B3LYP-D4/C-PCM with no outer waters run on aqueous [Ca(NH3)(OH)(H2O)4]⁺, octahedral, singlet finished: maximum harmonic vibrational wavenumber = 3879 cm⁻¹
LAK on r2SCAN geometries run on amorphous Ga-Zn oxide (Ga:Zn = 5:1), O atom (bonded to 2 Ga and 1 Zn; 3.13 Å from the defect) at interstitial H (charge -1; as a hydroxyl; nearest metals Ga at 2.5 Å, Ga at 2.6 Å, Ga at 2.6 Å, Ga at 2.7 Å and Ga at 2.8 Å) (remark: such values missed their lab check; a learned potential made the glass; metals trap two of the electrons, and in HSE06 such forms are almost never as stable as charge +1) finished: ¹⁷O quadrupole coupling C_Q (eQV_zz/h) = 4.79 MHz
ωB97M-V//ωB97X-D3(BJ) run on the gas-phase dissociation GaMe3(AsH3) → GaMe3 + AsH3 (remark: not checked against measurements) finished: bond dissociation energy D_0 = 0.20 eV
r2SCAN meta-GGA run on (11-26) symmetric tilt boundary about the [1-100] axis in hexagonal close-packed Zr (remark: not checked against measurements; r2SCAN puts another bulk phase lower; a lower structure may exist; may depend on the cell's size) finished: separation energy per unit area with respect to the crystal's relaxed free surfaces = 3.23 J m-2
rev-vdW-DF2//r2SCAN+rVV10 run on a-Si3N4 slab terminated by NH2 (4.3 nm⁻²) and NH (4.3 nm⁻²), reaction N-H* + MoO2Cl2 → N-MoO2Cl* + HCl at a full inhibitor layer of 1,2-ethanedithiol (bound by ethanedithiol + NH2* → C2H5S2* + NH3; 3.4 per nm²), less one molecule per cell,, slab cell with a surface area of 1.16 nm² (remark: not checked against measurements; its edge-sharing tetrahedra may be unusually reactive; one patch of a glass that a learned potential made; the reference layer relaxed to a lower form; the slab has a lower form) finished: reaction energy with the products still adsorbed, referenced to the separated reactants = -0.20 eV, energy of the separated products relative to the separated reactants = 0.15 eV
r2SCAN+rVV10 run on 180° domain wall on the (21-30) plane in wurtzite AlN, IDB* inversion domain boundary, kinks every 2½ unit cells, wall step by motion of these kinks, biaxial strain of -1% normal to the c axis finished: mean Al bond length inside a domain = 1.880 Å, average aluminum bond length at the domain wall = 1.872 Å, mean bond length about Al atoms at the energy maximum along the wall-migration path = 1.869 Å
r2SCAN+rVV10//rev-vdW-DF2 run on the reaction Ti(N(CH3)2)2Cl2* → Ti(N(CH3)2)Cl2* + N(CH3)2* on Si-terminated C54-TiSi2(111) (remark: this method puts whole depositions too far uphill) finished: ΔE of reaction with adsorbates at infinite separation = -0.02 eV
ωB97M-V//ωB97X-D3(BJ) run on gas-phase NH2⁺ formation via e⁻ + SnF2(NH2) → SnF2 + NH2⁺ + 2e⁻ (remark: not checked against measurements) finished: thermochemical threshold Eth(0 K) = 12.13 eV